Calculated properties

rock-salt MnSe by r2SCAN+U, quasi-harmonic to first order => r2SCAN+U mean linear CTE at 300 K 16.9 ppm/K, r2SCAN+U mean CLTE, 300 K to 1000 K 17.3 ppm/K, mode-averaged Gruneisen parameter ⟨γ⟩ at T = 300 K calculated with r²SCAN+U 1.82, r2SCAN+U thermal pressure coefficient at 300 K 3.54 MPa/K